Computed values

formula  symmetry  theory  result
ScAlSe2Te  Imm2, #44  DFT-PBEsol  G_VRH 25.39 GPa; Hill-averaged Young's modulus 64.82 GPa; E_mix (ref. Sc2Se2Te and Al2Se2Te, both Immm) 33.28 meV/atom; Voigt-Reuss-Hill Poisson ratio ν_VRH 0.276; longitudinal sound velocity vl (polycrystalline) 4.156 km s⁻¹; transverse elastic wave velocity in the polycrystal 2.310 km s⁻¹
Ti2W5C3N4  P3m1, #156  SevenNet-0 (machine-learned potential)  G_VRH 84.54 GPa; Hill-averaged Young's modulus 236.1 GPa; C11 551.8 GPa; C12 343.3 GPa; C13 225.7 GPa; C33 723.3 GPa
Cd2YAg  Imm2, #44  SevenNet-0 (machine-learned potential)  G_VRH 10.00 GPa; Hill-averaged Young's modulus 28.47 GPa; Voigt-Reuss-Hill Poisson ratio ν_VRH 0.423; longitudinal sound velocity vl (polycrystalline) 3.103 km s⁻¹; transverse elastic wave velocity in the polycrystal 1.132 km s⁻¹; elastic-constant Debye temperature TD 135.7 K
Hf2CSb  R-3m, #166  PET-MAD-S 1.6 (machine-learned potential)  G_VRH 73.10 GPa; Hill-averaged Young's modulus 185.3 GPa; C11 214.3 GPa; C12 67.38 GPa; C13 107.0 GPa; C33 209.3 GPa
CoCu3Sn6  P21/c, #14  PET-OMat-S (machine-learned potential)  G_VRH 24.49 GPa; Hill-averaged Young's modulus 66.00 GPa; Voigt-Reuss-Hill Poisson ratio ν_VRH 0.347; longitudinal sound velocity vl (polycrystalline) 3.655 km s⁻¹; transverse elastic wave velocity in the polycrystal 1.768 km s⁻¹; elastic-constant Debye temperature TD 216.6 K
LaAl  Cmcm, #63  PET-OMAD-S (machine-learned potential)  G_VRH 34.47 GPa; Hill-averaged Young's modulus 85.20 GPa; Voigt-Reuss-Hill Poisson ratio ν_VRH 0.236; longitudinal sound velocity vl (polycrystalline) 4.290 km s⁻¹; transverse elastic wave velocity in the polycrystal 2.523 km s⁻¹; elastic-constant Debye temperature TD 283.1 K
AuBi2Te  R-3m, #166  PET-OMat-S (machine-learned potential)  G_VRH 15.96 GPa; Hill-averaged Young's modulus 43.59 GPa; C11 77.87 GPa; C12 43.12 GPa; C13 47.94 GPa; C33 57.85 GPa
ScAsO4  Cmcm  GAM  G_VRH 48.92 GPa; Hill-averaged Young's modulus 121.8 GPa; highest Γ-point phonon frequency of the simulation cell 901.6 cm-1; Voigt-Reuss-Hill Poisson ratio ν_VRH 0.244; longitudinal sound velocity vl (polycrystalline) 6.166 km s⁻¹; transverse elastic wave velocity in the polycrystal 3.586 km s⁻¹